DFT results

compound, space group, system, functional, remark, result
clean anatase TiO2(101) surface, -, "C atom (bonded to 3 H and S) of intact adsorbed MeSH, coverage = 0.86/nm2", r2SCAN ΔSCF on r2SCAN+rVV10 geometries, "its lab check passed, but had no case like this", "core-level C 1s binding energy (from the vacuum level of the adsorbate-free surface, calibrated to one measured line) 291.09 eV"
sapphire (alumina), -, "Co substitutional on Al, charge -1, spin 3/2, about C3 symmetry, nucleus: Al with 6 O at 1.81 to 1.99 Å, 3.18 Å from the atom with the most spin, mean of 3 alike", PBEsol on HSE06 geometries, the isotropic part lacks core polarization, isotropic ²⁷Al hyperfine coupling a -0.17 MHz; axial ²⁷Al hyperfine coupling b (A∥ = a + 2b) 0.57 MHz
"layered hexagonal AlN co-doped with 12.5 cat% Sr and 12.5 cat% Ge, held flat", -, "unstressed, disorder represented by a single Al36Sr6Ge6N48 quasirandom cell", r2SCAN+rVV10, -, volume per cation site 21.94 Å³; c/a ratio 1.276
beta-Ga2O3, C2/m, "interstitial O, net spin 1 μB at charge -1 and 0 μB at charge -2, in a metastable form at charge -2", HSE06, one charge is never the lowest (negative U); the host also self-traps holes; such values missed their lab check, emission width at 0 K (hole capture at charge -2) 0.52 eV
transition state for N diffusion into Al-terminated Al3Ta(110), -, "weakest-bound atom of a 4.3 atoms/nm² N adlayer (3 per supercell), between its preferred adsorption site and its preferred subsurface site in the top 2.15 Å, others still adsorbed", rev-vdW-DF2, -, "largest displacement of a host atom (in the cell, from all its N atoms together) 1.47 Å; strain energy of the host lattice (in the cell, from all its N atoms together) 2.84 eV"
pristine monoclinic HfO2(-111), -, "one impact of a neutral 25 eV F atom, normally incident, aim offset 0.1 Å from the highest Hf atom, line passing O (at the top) at 1.69 Å and Hf (0.9 Å below the top) at 0.10 Å, slab 0 K", r2SCAN molecular dynamics, "not checked against measurements; the pseudopotentials make the closest collision's repulsion too high; one trajectory, not a mean", exit angle of the reflected F (from the normal) 9 degrees; scattering angle of the reflected F (from its incident direction) 171 degrees
adsorbed zinc cluster of 6 atoms on single-layer MoTe2, -, "adsorption only, no surface reaction", PBEsol, "the same calculation in r2SCAN+rVV10 missed its lab check; a larger cell may hold a lower, longer shape", energy of the heaped or upright form less the flat-lying form -0.06 eV
amorphous InGaZnO_x (In/Ga/Zn molar ratio 2/3/1), -, "In atom (bonded to 6 O; 3.12 Å from the defect) at an O vacancy holding two H (charge 0; as two H on metals; the missing O was bonded to 1 In and 2 Ga; nearest metals In at 1.9 Å, Ga at 2.0 Å, Ga at 2.5 Å, Ga at 3.2 Å and Ga at 3.6 Å)", LAK on r2SCAN geometries, "such values missed their lab check, which had only other elements; a learned potential made the glass; includes a lasting rearrangement of the glass", quadrupole coupling C_Q of ¹¹⁵In -69 MHz
reaction CuI* + Al* → AlI* + Cu* on Al-terminated θ-CuAl2(001) precovered with 15.7 Al per nm², -, in-plane cell area 1.46 nm², rev-vdW-DF2, "this method missed its lab check on clean surfaces' barriers; the surface itself rearranges; an adsorbed state may be short-lived; the barrier may be too low, as DFT didn't follow the whole path; DFT didn't follow the whole path", reverse activation barrier from the separately adsorbed products 0.56 eV
CH2OH* on Ir(211) with C5H5 preadsorbed at 1.6 nm⁻², -, in-plane cell area 1.82 nm², RPBE//rev-vdW-DF2, the same calculation in rev-vdW-DF2 missed its lab check on clean surfaces, "formation energy (against CH4(g), H2O(g) and H2(g)) 1.23 eV"
"O interstitial (O_i) near the interface, m-HfO2(001) on a-SiO2", -, "d = 5.5 Å from interface 1 into the a-SiO2, q = +2: bonded to 1 O, q = -2: bonded to 2 Si, Fermi level at the valence-band maximum of monoclinic HfO2, relative to O2 molecules", HSE06, one site in one model; not converged with the cell's size; its depth differs with its charge; not checked against measurements, formation energy (charge -2) 5.21 eV
rock salt AlN with Zn on 4.17% of the cation sites and Ge on 4.17% of the cation sites, -, "stress-free, one quasi-random Al44Zn2Ge2N48 cell", HSE06 on r2SCAN+rVV10 geometries, not checked against measurements, highest filled level relative to the wurtzite phase's (aligned at the anions) 0.65 eV; lowest empty level relative to the wurtzite phase's (aligned at the anions) -0.01 eV
gaseous Cr(C2H4)(CO)4⁻, -, "doublet, anion of: tetracarbonyl(ethylene)chromium", ωB97X-D3(BJ), -, Hirshfeld charge on the Cr atom 0.18 e; Hirshfeld charge on the ethylene ligand -0.27 e; least positive Hirshfeld charge on one carbonyl ligand -0.26 e; most positive Hirshfeld charge on one carbonyl ligand -0.20 e; Hirshfeld spin population on the Cr atom 0.38; Hirshfeld spin population on the ethylene ligand 0.20
diamond-cubic germanium, Fd-3m, "substitutional N dopant paired with a substitutional Al dopant, at the measured lattice, charge 0, C3v symmetry, local vibrational mode: the 2nd highest of 4, 2-fold degenerate", r2SCAN, -, "harmonic wavenumber 391 cm-1; harmonic wavenumber (64-site cell, one k-point) 396 cm-1; harmonic wavenumber (¹⁵N in place of ¹⁴N at the defect's N) 381 cm-1"
gas-phase VOCl3 + (CH3)2NNH2 ⟶ VO(CH3N(CH3)NH)Cl2 + HCl, -, -, ωB97X-D3(BJ), -, reaction entropy at 298 K and 1 bar -33.1 J/(mol K); zero-point contribution to the reaction enthalpy -9.4 kJ/mol
reactant complex of the gas-phase addition Mo((CH3)3CN)2(N(CH3)2)2 + CH3OH → Mo((CH3)3CNH)((CH3)3CN)(N(CH3)2)2(CH3O), -, singlet state, ωB97X-D3(BJ), -, entropy at 298 K and 1 bar relative to the separated reactants -162.1 J/(mol K); total Hirshfeld charge on the first reactant's atoms 0.05 e
In-Ga-O in the amorphous phase (In:Ga at. ratio 1:1), -, "Ga atom (neighbours O at 1.82, 1.87, 1.93 and 2.33 Å; H at 1.55 Å; nearest metal Ga at 3.01 Å; 1.55 Å from the defect) at interstitial H (charge -1; as H on metal; nearest metals Ga at 1.5 Å, Ga at 1.7 Å, Ga at 2.9 Å, In at 3.0 Å and In at 3.3 Å)", LAK ΔSCF on r2SCAN geometries, "not checked against measurements; a learned potential made the glass; usually not the lowest form at this charge; without the cell's charged background, about 0.2 eV higher per unit of positive charge", core-level Ga 2p binding-energy shift (relative to its element's mean in the defect-free film) -0.61 eV
amorphous In-Ga-Zn oxide (In:Ga:Zn = 1:1:4), -, "11 O atoms (those within 4 Å of the defect) at interstitial H (charge -1; as H on metal; nearest metals Zn at 1.6 Å, Zn at 1.7 Å, In at 2.9 Å, In at 2.9 Å and Zn at 3.0 Å)", r2SCAN, "not checked against measurements; a learned potential made the glass; usually not the lowest form at this charge; without the cell's charged background, about 0.2 eV higher per unit of positive charge", mean initial-state O 1s binding-energy shift (relative to the same atoms without the defect) 0.03 eV
rocksalt-structured GaN with 2.08% of its cation sites taken by Li and 4.17% by Ti, -, "unstressed, disorder represented by a single Ga45Ti2LiN48 quasirandom cell", HSE06 on r2SCAN+rVV10 geometries, not checked against measurements, highest filled level relative to the wurtzite phase's (aligned at the anions) -0.23 eV; lowest empty level relative to the wurtzite phase's (aligned at the anions) -1.16 eV
amorphous InGaZnO_x (In/Ga/Zn molar ratio 4/1/1), -, "In atom (bonded to 4 O at 2.03 to 2.13 Å), melt-quench model no. 7, without defects", LAK on r2SCAN geometries, "such values missed their lab check, which had only other elements; a learned potential made the glass", quadrupole coupling C_Q of ¹¹⁵In -239 MHz
Ga-Zn-O in the amorphous phase (Ga:Zn at. ratio 2:1), -, "O atom (bonded to 1 Ga and 2 Zn; 2.77 Å from the defect) at an O vacancy (charge +2; the missing O was bonded to 3 Ga; nearest metals Ga at 2.3 Å, Ga at 2.4 Å, Ga at 2.7 Å, Zn at 2.9 Å and Ga at 3.1 Å)", HSE06 on r2SCAN geometries, such values missed their lab check; a learned potential made the glass; includes a lasting rearrangement of the glass, quadrupole coupling C_Q of ¹⁷O 4.87 MHz
"initially bare Al(111), then modified (added F: 29.0 per nm²)", -, "recoil ejection of Al from the surface, kick along the outward normal to the Al atom, which has 6 Al-F and 3 Al-Al bonds to the surface and lies 0.98 Å below the highest atom, 0.83 nm² cell at 0 K, one trajectory after a recoil of 22.91 eV", r2SCAN molecular dynamics, -, magnetic moment within the Al's atomic spheres (at 35.24 fs) 0.00 μB; magnetic moment within the Al's atomic spheres (at 41.44 fs) 0.00 μB; magnetic moment within the Al's atomic spheres (at 49.55 fs) 0.00 μB; magnetic moment within the Al's atomic spheres (at 56.92 fs) 0.00 μB; magnetic moment within the Al's atomic spheres (at 66.52 fs) 0.00 μB
reaction Rh(cod)(Cp)* → Rh(Cp)* + cod* on Rh(111) precovered with 7.6 CO per nm², -, "1.57 nm² cell, cod: 1,5-cyclooctadiene", harmonic transition-state theory on rev-vdW-DF2, "this method missed its lab check on clean surfaces' barriers; the barrier may be too high, as the path starts above the reactants' lowest state; DFT didn't follow the whole path; may be too fast, as any rise to the separated fragments isn't counted", log10 of the forward rate constant in s⁻¹ (200 °C) -10.6; log10 of the forward rate constant in s⁻¹ (300 °C) -6.5; log10 of the forward rate constant in s⁻¹ (400 °C) -3.6
the gas-phase dissociation Sc(NMe2)3⁻ → Sc(NMe2)2⁻ + NMe2, -, -, ωB97M-V//ωB97X-D3(BJ), not checked against measurements, dissociation energy at 0 K 3.31 eV